Simulation summary

a 7-layer stack of H-MoTe2 in AbA BcB CaC AbA BcB CaC AbA stacking, sites lettered from the bottom, anions in capitals / r2SCAN+rVV10 (remark: not checked against measurements) / wavefunction weight on layer 4 from the bottom at the conduction band edge Ec 7 % / wavefunction weight on layer 5 from the bottom at the conduction band edge Ec 2 % / wavefunction weight on layer 6 from the bottom at the conduction band edge Ec 0.00 % / wavefunction weight on layer 7 from the bottom at the conduction band edge Ec 0.00 %